First-principles data

Formula  Case  Method  Remark  Migration barrier in the easiest direction minus the bulk's, plus the segregation energy [eV]
diffusion of the Si self-interstitial along the (211) twin boundary in C11b WSi2  -  RPBE  not checked against measurements  -3.28
diffusion of the Si self-interstitial along the coincidence interface of tetragonal MoSi2(110) with N-terminated WC-type TaN(0001)  matched at 4:9 surface cells, rotated by 0.1°, TaN strained by 2.8% and 2.5%  RPBE  the same calculation in r2SCAN missed its lab check; an idealized interface  -4.69